Computed values

compound, case, theory, remark, isotropic ¹⁷O hyperfine coupling a [MHz], axial ¹⁷O hyperfine coupling b (A∥ = a + 2b) [MHz], quadrupole coupling eQVzz/h of ¹⁷O [MHz], field-gradient asymmetry η, net spin on the atom (in its Voronoi cell) [electrons], net s spin on the atom (in its PAW sphere) [electrons]
monoclinic HfO2, "Sn–In defect pair (Sn_Hf–In_Hf), charge 0, spin 1/2, about C1 symmetry, nucleus: O with 2 Hf at 2.14 to 2.22 Å and 1 In at 2.22 Å, with the most spin", hybrid DFT (HSE06), "a lower, rearranged state exists", -46.2, -124, -14.2, 0.16, 0.837, 0.012